Formula & Space group & System & measured & Functional & Result \\
\hline
CO$_{2}$ & #60 & at p = 6 GPa & - & PBEsol+D3(BJ) & calculated smallest direct gap 6.795 eV \\
InGa$_{2}$AlAs$_{4}$ (indium gallium aluminum arsenide) & #6 & ε_[100] = -1.5%, uniaxial & - & PBE0@PBE & calculated smallest direct gap 1.725 eV \\
CrF$_{6}$ (chromium fluoride) & #148 & - & - & r²SCANh & calculated smallest direct gap 2.783 eV \\
chalcopyrite CuAlS$_{2}$ & - & (001) plane strained biaxially by -0.5% & unstrained CuAlS2 (I-42d): band gap 3.45 eV, hole mass 1.1 m_e (single crystal, heavy holes, topmost valence band V1, from exciton translation mass 1.0-1.3, exciton reflectivity analysis) & DFT-HSE06 & calculated smallest direct gap 3.216 eV; hole mass (harmonic mean over directions) 0.786 m_e; energy relative to the unstrained cell 0.487 meV/atom; mean in-plane stress, positive in tension -0.703 GPa \\
C$_{12}$H$_{4}$N$_{2}$S$_{2}$ & #2 & - & - & PBEsol+D3(BJ) & calculated smallest direct gap 0.401 eV \\
ZrSnSi2O8 & I-4 & -1.5% biaxial strain in the (001) plane & - & DFT (LDA) & calculated smallest direct gap 3.071 eV \\
Ga$_{8}$Se$_{5}$S$_{3}$ & #156 & - & - & DD-r²SCANH & calculated smallest direct gap 2.362 eV \\
MgZnBi4Se8 & R3m & - & - & WC & calculated smallest direct gap 0.918 eV \\